Task: estimate the r2SCAN result for La/F co-substituted polar orthorhombic Hf$_{0.5}$Zr$_{0.5}$O$_2$, La at 6.25% of the cation sublattice and F at 3.12% of the anion sublattice (stress-free, one quasi-random Hf15Zr15La2O62F2 cell, single domain, axis 1 the long one and 3 along the polarization as counted from fluorite) (remark: not checked against measurements).
Answer: piezoelectric constant d33 -2.0 pm/V, piezoelectric constant d31 -4.9 pm/V, piezoelectric constant d32 -1.6 pm/V, piezoelectric constant d15 -4.4 pm/V, piezoelectric constant d24 8.5 pm/V and piezoelectric constant d33,f of a clamped film (along c) -3.85 pm/V

Q: What does r2SCAN give for cation-codoped polar orthorhombic ZrO$_2$ containing Sc (6.25% of cation sites) and Mo (3.12% of cation sites) (stress-free, one quasi-random Zr29Sc2MoO64 cell, single domain, axis 1 the long one and 3 along the polarization as counted from fluorite) (remark: not checked against measurements)?
A: The piezoelectric constant d33 is -2.8 pm/V, the piezoelectric constant d31 is -8.8 pm/V, the piezoelectric constant d32 is -3.6 pm/V, the piezoelectric constant d15 is -5.9 pm/V, the piezoelectric constant d24 is 8.1 pm/V and the piezoelectric constant d33,f of a clamped film (along c) is -5.70 pm/V.

Task: estimate the HSE06 result for cation-codoped polar orthorhombic HfO$_2$ containing La (6.25% of cation sites) and Nb (6.25% of cation sites) (stress-free, one quasi-random Hf28La2Nb2O64 cell, single domain, axis 1 the long one and 3 along the polarization as counted from fluorite) (remark: not checked against measurements).
Answer: piezoelectric constant d33 -2.0 pm/V, piezoelectric constant d31 -6.5 pm/V, piezoelectric constant d32 -1.1 pm/V, piezoelectric constant d15 -4.7 pm/V, piezoelectric constant d24 6.3 pm/V and piezoelectric constant d33,f of a clamped film (along c) -3.93 pm/V

Q: What does LDA give for polar orthorhombic (Pca21) Hf0.5Zr0.5O2 with La on 3.12% of the cation sites, Ga on 3.12% of the cation sites and compensating vacancies on 1.56% of the O sites (stress-free, one quasi-random Hf15Zr15LaGaO63 cell, single domain, axis 1 the long one and 3 along the polarization as counted from fluorite) (remark: not checked against measurements)?
A: The piezoelectric constant d33 is -4.2 pm/V, the piezoelectric constant d31 is -0.7 pm/V, the piezoelectric constant d32 is -3.1 pm/V, the piezoelectric constant d15 is -1.5 pm/V, the piezoelectric constant d24 is 6.4 pm/V and the piezoelectric constant d33,f of a clamped film (along c) is -5.45 pm/V.

Q: What does r2SCAN give for wurtzite-type GaN with scandium substituted on 8.33% of the cation sites (stress-free, one quasi-random Ga44Sc4N48 cell, single domain) (remark: the same calculation in r2SCAN+rVV10 missed its lab check)?
A: The piezoelectric constant d33 is 3.7 pm/V, the piezoelectric constant d31 is -1.7 pm/V, the piezoelectric constant d15 is -3.0 pm/V and the piezoelectric constant d33,f of a clamped film (along c) is 2.64 pm/V.

Task: estimate the LDA result for vacancy-compensated B-doped Pca2₁ HfO$_2$, B on 12.5% of cation sites and vacancies on 3.12% of O sites (stress-free, one quasi-random Hf28B4O62 cell, single domain, axis 1 the long one and 3 along the polarization as counted from fluorite) (remark: not checked against measurements).
Answer: piezoelectric constant d33 -1.4 pm/V, piezoelectric constant d31 -2.0 pm/V, piezoelectric constant d32 -1.1 pm/V, piezoelectric constant d15 -2.3 pm/V, piezoelectric constant d24 5.3 pm/V and piezoelectric constant d33,f of a clamped film (along c) -2.39 pm/V

Task: estimate the HSE06 result for polar orthorhombic (Pca21) ZrO$_2$ with Ce on 9.38% of the cation sites (stress-free, one quasi-random Zr29Ce3O64 cell, single domain, axis 1 the long one and 3 along the polarization as counted from fluorite) (remark: not checked against measurements).
Answer: piezoelectric constant d33 -1.9 pm/V, piezoelectric constant d31 -4.3 pm/V, piezoelectric constant d32 -2.3 pm/V, piezoelectric constant d15 -3.9 pm/V, piezoelectric constant d24 7.8 pm/V and piezoelectric constant d33,f of a clamped film (along c) -3.87 pm/V

Q: What does r²SCAN+rVV10 give for wurtzite AlN co-doped with B (16.7% of cation sites) and Y (16.7% of cation sites) (stress-free, one quasi-random Al32B8Y8N48 cell, single domain) (remark: this method missed its lab check)?
A: The piezoelectric constant d33 is 9.7 pm/V, the piezoelectric constant d31 is -4.3 pm/V, the piezoelectric constant d15 is -3.9 pm/V and the piezoelectric constant d33,f of a clamped film (along c) is 6.33 pm/V.

Q: What does r2SCAN give for vacancy-compensated Gd-doped Pca2₁ Hf$_{0.25}$Zr$_{0.75}$O$_2$, Gd on 12.5% of cation sites and vacancies on 3.12% of O sites (stress-free, one quasi-random Zr21Hf7Gd4O62 cell, single domain, axis 1 the long one and 3 along the polarization as counted from fluorite) (remark: not checked against measurements; the polar phase is strongly distorted; a more distorted form of the stress-free polar phase is lower; uncertain, as one strain is very soft; linear only in small strains; functionals disagree widely)?
A: The piezoelectric constant d33 is -0.1 pm/V.

Task: estimate the HSE06 result for vacancy-compensated Mn-doped Pca2₁ HfO$_2$, Mn on 6.25% of cation sites and vacancies on 3.12% of O sites (stress-free, one quasi-random Hf30Mn2O62 cell, single domain, axis 1 the long one and 3 along the polarization as counted from fluorite) (remark: not checked against measurements).
Answer: piezoelectric constant d33 -1.1 pm/V, piezoelectric constant d31 -3.6 pm/V, piezoelectric constant d32 -1.9 pm/V, piezoelectric constant d15 -3.6 pm/V, piezoelectric constant d24 5.0 pm/V and piezoelectric constant d33,f of a clamped film (along c) -2.67 pm/V

Q: What does LDA give for wurtzite AlN with Sc on 25% of the cation sites, with the dopants filling whole columns along c (stress-free, Al36Sc12N48 cell, single domain)?
A: The piezoelectric constant d33 is 16.7 pm/V, the piezoelectric constant d31 is -6.2 pm/V, the piezoelectric constant d15 is -3.0 pm/V and the piezoelectric constant d33,f of a clamped film (along c) is 9.91 pm/V.

Q: What does r²SCAN+rVV10 give for wurtzite AlN co-doped with Li (12.5% of cation sites) and Hf (25% of cation sites) (stress-free, one quasi-random Al30Hf12Li6N48 cell, single domain) (remark: this method missed its lab check)?
A: The piezoelectric constant d33 is 43.2 pm/V, the piezoelectric constant d31 is -14.8 pm/V, the piezoelectric constant d15 is -1.8 pm/V and the piezoelectric constant d33,f of a clamped film (along c) is 20.64 pm/V.